| Crystal | Space group | System | Method | Result |
|---|---|---|---|---|
| InGa2AlO6 | C2/c | (110) surface | PBEsol | ionization energy 6.77 eV |
| Cu2HfGa | Fm-3m | (331) surface | r2SCAN | surface energy 1.68 J/m2 |